Computed values

HgAgLiSiSe3Te (space group P1) / DFT (PBEsol) / mean electron effective mass: 0.12 electron masses
Pb8S3SeTe4 (space group R-3m) / HSE06 hybrid DFT / mean electron effective mass: 0.15 electron masses
AuLuTe2 (space group R-3m) / DFT (PBEsol) / mean electron effective mass: 0.22 electron masses
Au6As2O6SeS (space group R3) / HSE06 hybrid DFT / mean electron effective mass: 0.57 electron masses
Zn4Se3Te (space group Cm) / DFT (PBEsol) / mean electron effective mass: 0.09 electron masses
AlGa4Sb5 (space group Imm2) / HSE06 hybrid DFT / mean electron effective mass: 0.05 electron masses
PbRb2Cl6 (space group P-3m1) / HISS+SOC / mean electron effective mass: 0.64 electron masses
CaLi2Na2P2 (space group R-3m) / DFT (PBEsol) / mean electron effective mass: 0.45 electron masses
TlK3F4 (space group Pm-3m) / r2SCAN-L / mean electron effective mass: 0.71 electron masses
YCsTe2 (space group P63/mmc) / DFT (PBEsol) / mean electron effective mass: 0.44 electron masses
TlCs2Cl5 (space group I4mm) / AM05 / mean electron effective mass: 0.75 electron masses
Bi4AsPSe3S (space group Cm) / HISS (remark: doubtful) / mean electron effective mass: 0.21 electron masses
RhCsSe2 (space group P-3m1) / HLE17 / mean electron effective mass: 0.51 electron masses
NaLuPo2 (space group R-3m) / WC / mean electron effective mass: 0.42 electron masses
Mg4SiGeO8 (space group F-43m) / mTASK / mean electron effective mass: 0.41 electron masses
Ga2Br4ICl (space group Cm) / r2SCAN+rVV10 / mean electron effective mass: 0.91 electron masses
GaBNAs (space group Amm2) / r2SCAN+rVV10 / mean electron effective mass: 0.57 electron masses
MnRb2Cl5Br (space group I4mm) / DFT (PBEsol) (remark: doubtful) / mean electron effective mass: 0.80 electron masses
Cd3SbBr2Cl (space group Pm) / DFT (PBEsol) / mean electron effective mass: 0.14 electron masses
Ga5AsSb4 (space group I-4m2) / r2SCAN meta-GGA / mean electron effective mass: 0.02 electron masses
B4As3P (space group P-43m) / GFN1-xTB (tight binding) / mean electron effective mass: 0.36 electron masses
NbAlMgSrO6 (space group F-43m) / HLE17 / mean electron effective mass: 0.47 electron masses
Al2InAs3 (space group Pmn21) / r2SCAN+D3(BJ) / mean electron effective mass: 0.15 electron masses
B5N4P (space group I-4) / r2SCAN meta-GGA (remark: doubtful) / mean electron effective mass: 0.36 electron masses
KTlH2Cl4 (space group I422) / DFT (PBEsol) / mean electron effective mass: 0.57 electron masses
OsTeSe (space group Pmn21) / DFT (PBEsol) / mean electron effective mass: 0.42 electron masses
AuLuO2 (space group P63/mmc) / r2SCAN+rVV10 / mean electron effective mass: 0.61 electron masses
In2Ga3As4Sb (space group Cm) / AK13 / mean electron effective mass: 0.05 electron masses
BeSnSeTe (space group P63mc) / r2SCAN+rVV10 / mean electron effective mass: 0.43 electron masses
MgAgGaTe3 (space group Cm) / DFT (PBEsol) (remark: doubtful: the gap is so narrow that the bands may be inverted) / mean electron effective mass: 0.07 electron masses
SnSrSc2O6 (space group R3) / DFT-LDA / mean electron effective mass: 0.51 electron masses
HgZn2Mg3S6 (space group P3m1) / optB86b-vdW / mean electron effective mass: 0.20 electron masses